- In5GaS8 (space group I-4): r²SCAN formation energy -0.6 eV/atom
- Zr2RhAl3 (space group R-3m): r²SCAN resistivity times mean free path along worst axis 17.8 ×10⁻¹⁶ Ω m²